Calculated properties

Crystal  Symmetry  Case  Method  Remark  Result  experimental value
LiAlSe₂(1 1 0) slab  I-42d  10.3 Å slab  HSE06 hybrid DFT  -  ionization potential (IP) 6.8 eV  -
LaAuZnAs$_{2}$ (11$\bar{2}$0) surface  P3m1  4.3 Å thick  r2SCAN+SOC  -  ionization potential (IP) 4.2 eV  -
ScTi7Mo2Al6  C2  -  HSE06 hybrid DFT  -  volume 16 Å³ per atom  -
Zr$_{5}$RuSb$_{3}$  P6$_{3}$/mcm  -  r2SCAN meta-GGA  -  DOS within ~0.4 eV of E$_{F}$ 0.735 states/eV per atom  -
Ni2AuCuSn4  P-3m1  (10-10) surface, 10.5 Å film  AM05  -  DOS within ~0.2 eV of E$_{F}$ 0.559 states/eV per atom  -
HCrO$_{2}$  Cc  neutral Cr vacancy (V$_{\mathrm{Cr}}$), 32 atoms per supercell  DSH  -  calculated largest energy gap near the Fermi level 2.506 eV; calculated energy gap between occupied and unoccupied states 1.344 eV; net spin magnetisation per cell 2 Bohr magnetons; maximum site-projected spin moment 2.620 Bohr magnetons  HCrO2 (phase not stated): optical gap = 3.0 eV (n-type inner layer of passive film on Cr, pH 8.5 buffer, photocurrent spectroscopy)
Sr$_{2}$PdIn$_{2}$Sn$_{4}$  I4/mmm  Ba-for-Sr substitution (Ba$_{\mathrm{Sr}}$), substitution level 1/8  r2SCAN meta-GGA  -  cell parameter a 7.087 Å; unit-cell parameter c 9.844 Å; average of the 12 shortest interatomic distances from the doping site 3.587 Å; change in cell volume per atom 0.565 %  -
MgYPd$_{4}$Sn$_{2}$  R$\bar{3}$m  -  DFT (PBEsol)  -  lowest zone-center optical phonon frequency (negative if imaginary) 59.23 1/cm  -
Ag$_{2}$HgSiS$_{3}$Te (010) surface  Cm  4.0 Å thick  r2SCAN meta-GGA  -  surface energy 0.3 J m-2  -
Co$_{8}$NiPt$_{2}$  Cm  -  r2SCAN meta-GGA  -  total magnetic moment per atom 1.5 μB per atom  -
CuIn$_{2}$Se$_{3}$Cl (010) surface  Cm  4.1 Å thick  r2SCAN+D3(BJ)-ATM  -  ionization potential (IP) 5.5 eV  -
TlAlPo2  I4/mcm  -  DFT (PBEsol)  -  lowest zone-center optical phonon frequency (negative if imaginary) 20.15 1/cm  -
Na$_{3}$GaI$_{4}$ (100) surface  I4/mmm  12.8 Å thick  HSE12  doubtful: it includes the strain energy of another functional's geometry  surface energy 0.1 J m-2  -
AlSbSe$_{4}$  C2/m  neutral Al vacancy (V$_{\mathrm{Al}}$), 36 atoms per supercell  rVV10  doubtful: it relaxed to a cell whose proportions differ from the given one's by over 8%  DOS within ~0.4 eV of E$_{F}$ 0.513 states/eV per atom  -
Sr$_{5}$Ca (110) surface  P4/mmm  13.1 Å thick  r2SCAN meta-GGA  -  avg. NN distance r$_{NN}$ 3.988 Å; distance between the top and bottom atomic planes of the slab 9.980 Å; closest atom–atom distance 3.899 Å  -
ZrNi$_{2}$Zn$_{3}$  P6/mmm  neutral Zr vacancy (V$_{\mathrm{Zr}}$), 36 atoms per supercell  MS-B86bl  -  DOS within ~0.4 eV of E$_{F}$ 0.620 states/eV per atom  -
In$_{4}$P$_{2}$AsSb  P3m1  neutral In vacancy (V$_{\mathrm{In}}$) (next to 3 P and 1 Sb), 32 atoms per supercell  DFT (PBEsol)  doubtful: the moment doesn't fit the electron count, so bands are partly filled on this k-mesh  net spin magnetisation per cell 0.667 Bohr magnetons; maximum site-projected spin moment 0.084 Bohr magnetons  -
Co$_{3}$Ag$_{2}$  P3m1  Ni-for-Co substitution (Ni$_{\mathrm{Co}}$) (site 5 of 6), 16.7% Ni doping  r2SCAN meta-GGA  doubtful: the average over energy may be far from the value at the Fermi level itself, and can even change the other way  DOS within ~0.4 eV of E$_{F}$ 0.683 states/eV per atom  -
AgCu$_{2}$AuSn$_{2}$ (010) surface  Cmcm  18.9 Å thick  r2SCAN meta-GGA  -  surface energy 0.6 J m-2  -
HfNi$_{2}$Si$_{2}$  I4/mmm  Ag-for-Ni substitution (Ag$_{\mathrm{Ni}}$), substitution level 1/10  r2SCAN meta-GGA  -  DOS within ~0.4 eV of E$_{F}$ 0.482 states/eV per atom  -
HfTaV$_{2}$S$_{8}$  P2/m  -  HSE06+D3(BJ)  -  total magnetic moment per atom 0.2 μB per atom  -
ScZr$_{4}$Co$_{5}$ (101) surface  P4/mmm  9.2 Å thick  DFT (PBEsol)  -  DOS within ~0.2 eV of E$_{F}$ 0.824 states/eV per atom; spin polarisation in the vicinity of the Fermi level 4.10 %; maximum site-projected spin moment 0.770 Bohr magnetons  -
IrPt$_{2}$  -  (10-10) film, ≈12-Å-thick layer, film plane {211} in the underlying cubic frame, outermost Pt exchanged for Ni  PBEsol+DMFT  -  largest persistent d-electron local moment in the paramagnet 0.558 Bohr magnetons; highest instantaneous on-site magnetic moment of the d electrons 1.060 Bohr magnetons; quasiparticle mass enhancement 1.304  -
CaN6  Fddd  Se substituting for N (2-fold site), 1 in 36  PET-OMat-S (machine-learned potential)  -  ΔE$_{sub}$ 3.3 eV  -